r2SCAN + SOC run on Ta2Fe6B (space group I4/mmm) finished: magnetic anisotropy energy density = -0.91 MJ/m³, MAE = -0.10 meV per magnetic atom
HSE06 + SOC run on La3Ge3Cl2 (space group C2/m), conduction-band electrons finished: Seebeck coefficient at 300 K and a carrier concentration of 1e+18 cm⁻³ = -7 uV/K, Seebeck coefficient at 300 K and a carrier concentration of 1e+19 cm⁻³ = -7 uV/K, Seebeck coefficient at 300 K and a carrier concentration of 1e+20 cm⁻³ = -7 uV/K
r²SCAN run on Fe2Pd3Pt2 (space group C2/m) finished: principal EFG component Vzz at the Pt site = 8.38 ×10²¹ V/m², EFG asymmetry (Pt) = 0.24
r2SCAN + SOC run on ScCr2Pd9 (space group P4/mmm) finished: magnetic anisotropy energy density = 0.055 MJ/m³, MAE = 0.031 meV per magnetic atom
r2SCAN+rVV10 shifted to the HSE06 gap run on CsLiCuBr4 (space group P-1) finished: refractive index n (λ → ∞) = 1.90, high-frequency dielectric constant ε∞ = 3.59, index of refraction at 589 nm = 2.37, optical anisotropy Δn in the long-wavelength limit = 0.070, birefringence at a wavelength of 589 nm = 0.378, direct absorption onset at α = 1 μm⁻¹ = 2.10 eV
r2SCAN with HSE06 band edges run on ordered Hf0.75Zr0.25O2 (space group I-42m), Co replacing Hf, 4d position, fractional coordinates 0, 0.5, 0.25 (remark: further charges may be stable) finished: Ec − ε(2-/3-) = 0.73 eV
r²SCAN run on Ag2HgF5 (space group C2/c) finished: principal EFG component Vzz at the Ag site = -4.74 ×10²¹ V/m², EFG asymmetry (Ag) = 0.03, principal EFG component Vzz at the Hg site = -27.2 ×10²¹ V/m², EFG asymmetry (Hg) = 0.71, unsigned quadrupole coupling constant (QCC) of Hg = 255 MHz, highest-frequency Hg NQR line = 138 MHz
r²SCAN run on CaIr4Zn8 (space group I4/mmm) finished: unsigned quadrupole coupling constant (QCC) of Ir = 617 MHz, highest-frequency Ir NQR line = 309 MHz
r²SCAN run on SrIrGa (space group P-6m2), recoil-free γ-ray resonance absorption by iridium-193 finished: quadrupole splitting (QS) at the Ir site = 1.63 mm/s, principal EFG component Vzz at the Ir site = 10.5 ×10²¹ V/m², EFG asymmetry (Ir) = 0.00
HSE06 run on Na3MnPu2S6 (space group C2/m) finished: theoretical bandgap = 0.91 eV
r²SCAN run on BaB12H12 (barium dodecahydro-closo-dodecaborate) (space group P31c), T/K = 600 finished: percentage of the inverse lifetime of heat-carrying phonons due to four-phonon collisions = 12, Wigner coherence term as a percentage of total κL = 20
r2SCAN with HSE06 band edges run on Cs2HfF6 (space group P-3m1), Ba on Cs's site, in the growth that favours it most (remark: further charges may be stable) finished: defect formation energy ΔHD,q (q = 0, EF = EV) = 0.88 eV
r2SCAN + SOC run on Cd5Te4S (space group R3m), holes (remark: The undoped crystal's own electrons and holes change the coefficient by 10 μV/K or more up to 10¹⁸ per cm³ at 600 K and up to 10¹⁹ at 900 K, and the second set's often at heavier doping and lower temperature too. Those values hang on the gap, and on giving electrons and holes the same relaxation time. r2SCAN usually makes a gap too narrow. HSE06 gives these bands a gap of 0.84 eV) finished: maximum PF/τ at 600 K with a Seebeck coefficient of at least 100 μV/K in magnitude = 8.5 ×10¹⁰ W/(m K² s)
r2SCAN+rVV10 run on Mo(110) on SiO2(0001) (quartz structure) finished: film–substrate separation = 3.20 Å
r2SCAN with HSE06 band edges run on tetragonal lanthanum oxyfluoride, F antisite on the O site, at the allowed chemical potentials that minimize its formation energy (remark: further charges may be stable) finished: defect formation energy ΔHD,q (q = +1, EF = EV) = -4.68 eV
r²SCAN run on Fe (iron) (space group Cmcm) finished: position of the lowest plasmon resonance = 6.78 eV
r2SCAN + SOC run on Zr2NiRuSb2 (space group I-42d) (remark: The undoped crystal's own electrons and holes change the coefficient by 10 μV/K or more up to 10¹⁸ per cm³ at 600 K and up to 10¹⁹ at 900 K, and the second set's often at heavier doping and lower temperature too. Those values, of which some even have their sign reversed, hang on the gap, and on giving electrons and holes the same relaxation time. HSE06 gives these bands a gap of 0.83 eV) finished: Seebeck coefficient Sa of the undoped material at 300 K = -122 uV/K
r2SCAN+rVV10 with HSE06 band edges run on Hg2GeO4 (space group Fddd), F on O's site finished: ε(+/0) − Ev = 2.24 eV
r²SCAN run on Zr3Pt2AuAl3 (space group P-62m), 197Au Mössbauer spectrum finished: quadrupole splitting (QS) at the Au site = -0.94 mm/s, principal EFG component Vzz at the Au site = -8.89 ×10²¹ V/m², EFG asymmetry (Au) = 0.00
r²SCAN run on Ir2HfIn (space group I4/mmm), recoil-free γ-ray resonance absorption by iridium-193 finished: quadrupole splitting (QS) at the Ir site = 1.21 mm/s, principal EFG component Vzz at the Ir site = 7.83 ×10²¹ V/m², EFG asymmetry (Ir) = 0.00
r²SCAN run on Ti2O(PO4)2 (space group P-1), at 300 K finished: median mean free path of heat-carrying phonons = 15 nm, median lifetime of the phonons responsible for heat conduction = 4.9 ps
r²SCAN run on Ag6CrSiO8 (space group I4_1/amd), T/K = 300 finished: percentage of the inverse lifetime of heat-carrying phonons due to four-phonon collisions = 16
HSE06 + SOC run on ZnV2O2F8 (space group P-1), hole transport (remark: The holes are so heavy that they may hop rather than move in bands, which the calculation assumes) finished: Seebeck coefficient at 600 K and a carrier concentration of 1e+18 cm⁻³ = 870 uV/K, Seebeck coefficient at 600 K and a carrier concentration of 1e+19 cm⁻³ = 671 uV/K, Seebeck coefficient at 600 K and a carrier concentration of 1e+20 cm⁻³ = 473 uV/K, Seebeck coefficient at 600 K and a carrier concentration of 1e+21 cm⁻³ = 274 uV/K
HSE06 run on BiAsSe3 (space group P2_1/m), Se vacancy, crystallographic site 2e, x/a = 0.58, y/b = 0.25, z/c = 0.37 (remark: further charges may be stable; By its imaginary polar vibration the perfect crystal would distort at 0 K, and these numbers are for the undistorted form) finished: ε(2+/0) − Ev = 0.55 eV, Ec − ε(2+/0) = 0.19 eV
r2SCAN+U run on Na3Co2PdO6 (space group C2) finished: cell volume per atom = 10.3 Å3/atom
r2SCAN + SOC run on Hf4CoGa (space group I422) finished: Hf orbital moment for magnetization along the c axis = -0.016 μB, μ_orb of Hf (spins ∥ [110]) = -0.012 μB, μ_orb of Co (spins ∥ [110]) = 0.081 μB
r2SCAN+rVV10 run on UICl3 (space group C2/m) finished: theoretical smallest direct gap = 0.91 eV
r2SCAN+rVV10 run on C13H6HgN4OS2 (space group C2/c) finished: principal EFG component Vzz at the Hg site = -32.8 ×10²¹ V/m², EFG asymmetry (Hg) = 0.67, unsigned quadrupole coupling constant (QCC) of Hg = 307 MHz, highest-frequency Hg NQR line = 165 MHz
r2SCAN + SOC run on NiRh3 (space group Pmmm) finished: Ni orbital moment for magnetization along the b axis = 0.064 μB
r2SCAN with HSE06 band edges run on InGa3N4 (space group P-43m), Fe on Ga's site finished: ε(2+/+) − Ev = 0.15 eV
r2SCAN+rVV10 run on Au2SnBi (space group Pmmn), recoil-free γ-ray resonance absorption by gold-197 finished: quadrupole splitting (QS) at the Au site = -1.42 mm/s, principal EFG component Vzz at the Au site = -13.3 ×10²¹ V/m², EFG asymmetry (Au) = 0.19
r2SCAN + SOC run on Pd14CuAu (space group Amm2) finished: magnetic anisotropy energy density = 0.17 MJ/m³, MAE = 0.018 meV per magnetic atom